Calculated properties

When SrY2S2F4 in I4/mmm, #139 is calculated with AFQMC on cohesion (with the RPA's size correction), the AFQMC atomization energy per atom is 5.79 eV atom⁻¹ and the fraction of the cohesive energy due to electron correlation is 25 %.
When BeCN2 in I-4m2, #119 is calculated with AFQMC on cohesion (with the RPA's size correction), the AFQMC atomization energy per atom is 5.68 eV atom⁻¹ and the fraction of the cohesive energy due to electron correlation is 36 %.
We ran AFQMC on cohesion (with the RPA's size correction) on AgScS2 in C2 and found that its AFQMC atomization energy per atom is 4.62 eV atom⁻¹ and its fraction of the cohesive energy due to electron correlation is 37 %.
When LiAlO2 in I-42d, #122 is calculated with AFQMC on cohesion (with the RPA's size correction), the AFQMC atomization energy per atom is 5.68 eV atom⁻¹ and the fraction of the cohesive energy due to electron correlation is 29 %.
We ran AFQMC on cohesion (with the RPA's size correction) on Li3MgBe2P3 in I4mm and found that its AFQMC atomization energy per atom is 3.37 eV atom⁻¹ and its fraction of the cohesive energy due to electron correlation is 38 %.
When MgMoO4 in F-43m, #216 is calculated with AFQMC on cohesion (with the RPA's size correction), the AFQMC atomization energy per atom is 5.47 eV atom⁻¹ and the fraction of the cohesive energy due to electron correlation is 48 %.
When Ca3SbP in R3c, #161 is calculated with AFQMC on cohesion (with the RPA's size correction), the AFQMC atomization energy per atom is 3.56 eV atom⁻¹ and the fraction of the cohesive energy due to electron correlation is 38 %.
When Cu2CdSiS4 in I-42m, #121 is calculated with AFQMC on cohesion (with the RPA's size correction), the AFQMC atomization energy per atom is 3.83 eV atom⁻¹ and the fraction of the cohesive energy due to electron correlation is 45 %.
When AgInSe2 in P3m1, #156 is calculated with AFQMC on cohesion (with the RPA's size correction), the AFQMC atomization energy per atom is 3.14 eV atom⁻¹ and the fraction of the cohesive energy due to electron correlation is 50 %. In the lab, AgInSe2 (I-42d) shows a cohesive energy of 3.122 eV per atom (mass spectrometry).
We ran AFQMC on cohesion (with the RPA's size correction) on CuBSeS in Cc, #9 and found that its AFQMC atomization energy per atom is 4.19 eV atom⁻¹ and its fraction of the cohesive energy due to electron correlation is 45 %.
When Li3SrCuS3 in R3m, #160 is calculated with AFQMC on cohesion (with the RPA's size correction), the AFQMC atomization energy per atom is 3.89 eV atom⁻¹ and the fraction of the cohesive energy due to electron correlation is 32 %.
When Ag3Cl2F in I4/mmm is calculated with AFQMC on cohesion (with the RPA's size correction), the AFQMC atomization energy per atom is 2.84 eV atom⁻¹ and the fraction of the cohesive energy due to electron correlation is 41 %.
When rock salt ScN in Fm-3m, #225 is calculated with AFQMC on cohesion (with the RPA's size correction), the AFQMC atomization energy per atom is 6.41 eV atom⁻¹ and the fraction of the cohesive energy due to electron correlation is 38 %. Experiment gives ScN (Fm-3m) a cohesive energy of 6.7 eV per atom (rock-salt).
We ran AFQMC on cohesion (with the RPA's size correction) on CuGaAlPN4 in I-4 and found that its AFQMC atomization energy per atom is 4.89 eV atom⁻¹ and its fraction of the cohesive energy due to electron correlation is 46 %.
When Ag2CuAsS4 in I-42m, #121 is calculated with AFQMC on cohesion (with the RPA's size correction), the AFQMC atomization energy per atom is 3.22 eV atom⁻¹ and the fraction of the cohesive energy due to electron correlation is 58 %.
When LiBiSe2 in R-3m is calculated with AFQMC on cohesion (with the RPA's size correction), the AFQMC atomization energy per atom is 3.19 eV atom⁻¹ and the fraction of the cohesive energy due to electron correlation is 59 %.
We ran AFQMC on cohesion (with the RPA's size correction) on CsCN in R3m, #160 and found that its AFQMC atomization energy per atom is 4.83 eV atom⁻¹ and its fraction of the cohesive energy due to electron correlation is 37 %.
When MgAl2Se4 in Fd-3m, #227 is calculated with AFQMC on cohesion (with the RPA's size correction), the AFQMC atomization energy per atom is 3.92 eV atom⁻¹ and the fraction of the cohesive energy due to electron correlation is 38 %.
When MgSi(BO3)2 in R-3, #148 is calculated with AFQMC on cohesion (with the RPA's size correction), the AFQMC atomization energy per atom is 6.33 eV atom⁻¹ and the fraction of the cohesive energy due to electron correlation is 29 %.
We ran AFQMC on cohesion (with the RPA's size correction) on Be4AlO4N in R-3m, #166 and found that its AFQMC atomization energy per atom is 6.02 eV atom⁻¹ and its fraction of the cohesive energy due to electron correlation is 26 %.
We ran AFQMC on cohesion (with the RPA's size correction) on BeMoN2 in P63mc, #186 and found that its AFQMC atomization energy per atom is 5.86 eV atom⁻¹ and its fraction of the cohesive energy due to electron correlation is 61 %.
We ran AFQMC on cohesion (with the RPA's size correction) on ZnMo2O7 in R-3, #148 and found that its AFQMC atomization energy per atom is 5.20 eV atom⁻¹ and its fraction of the cohesive energy due to electron correlation is 56 %.
We ran AFQMC on cohesion (with the RPA's size correction) on Be3AlN3 in P63/mmc, #194 and found that its AFQMC atomization energy per atom is 5.38 eV atom⁻¹ and its fraction of the cohesive energy due to electron correlation is 32 %.
When GaBAs2 in I-42d, #122 is calculated with AFQMC on cohesion (with the RPA's size correction), the AFQMC atomization energy per atom is 3.90 eV atom⁻¹ and the fraction of the cohesive energy due to electron correlation is 46 %.
When SiPN3 in Cc is calculated with AFQMC on cohesion (with the RPA's size correction), the AFQMC atomization energy per atom is 5.35 eV atom⁻¹ and the fraction of the cohesive energy due to electron correlation is 44 %.
When CsK2As in Fm-3m, #225 is calculated with AFQMC on cohesion (with the RPA's size correction), the AFQMC atomization energy per atom is 1.75 eV atom⁻¹ and the fraction of the cohesive energy due to electron correlation is 64 %.
We ran AFQMC on cohesion (with the RPA's size correction) on Cd4AsPBr2 in I-42m, #121 and found that its AFQMC atomization energy per atom is 2.16 eV atom⁻¹ and its fraction of the cohesive energy due to electron correlation is 47 %.
When MoB2O6 in Cm, #8 is calculated with AFQMC on cohesion (with the RPA's size correction), the AFQMC atomization energy per atom is 6.05 eV atom⁻¹ and the fraction of the cohesive energy due to electron correlation is 40 %.
When Li2BeGeO4 in Pc, #7 is calculated with AFQMC on cohesion (with the RPA's size correction), the AFQMC atomization energy per atom is 5.16 eV atom⁻¹ and the fraction of the cohesive energy due to electron correlation is 32 %.
When LiYTeSe in R3m is calculated with AFQMC on cohesion (with the RPA's size correction), the AFQMC atomization energy per atom is 4.50 eV atom⁻¹ and the fraction of the cohesive energy due to electron correlation is 31 %.
We ran AFQMC on cohesion (with the RPA's size correction) on β-B2O3 in Cmc21 and found that its AFQMC atomization energy per atom is 6.65 eV atom⁻¹ and its fraction of the cohesive energy due to electron correlation is 27 %. In the lab, B2O3 (hexagonal, P3121) shows a cohesive energy of 6.4718 eV per atom (0 K).
When trirutile MgSb2O6 is calculated with AFQMC on cohesion (with the RPA's size correction), the AFQMC atomization energy per atom is 4.55 eV atom⁻¹ and the fraction of the cohesive energy due to electron correlation is 47 %.